Calculated properties

* ClH<sub>12</sub>N<sub>7</sub>P<sub>2</sub> (space group #2): DFT-HSE06 theoretical band-gap energy 6.4 eV
* Ga<sub>2</sub>Ni<sub>4</sub>YZr (space group #187): DFT-r2SCAN (remark: metallic, and in good metals electrons carry most of the heat) κ<sub>e</sub> (Wiedemann–Franz, 300 K) 28 W/(m K), bulk modulus divided by modulus of rigidity 2.47, P-wave velocity V<sub>P</sub> 5.16 km/s, S-wave velocity V<sub>S</sub> 2.65 km/s, mean sound speed 2.97 km/s, T<sub>Debye</sub> 356 K, glass limit of κ<sub>lat</sub> 0.95 W/(m K)
* HfNi<sub>2</sub>Sc (space group #38): DFT-r2SCAN shortest Ni–Ni distance 2.59 Å, distance between the nearest scandium and nickel atoms 2.62 Å, distance between the nearest hafnium and nickel atoms 2.63 Å
* B<sub>2</sub>ClLuO<sub>6</sub>Ra<sub>2</sub> (space group #11): DFT-r2SCAN magnitude of the Cl quadrupole coupling constant 2.26 MHz, frequency of the uppermost Cl NQR line 1.28 MHz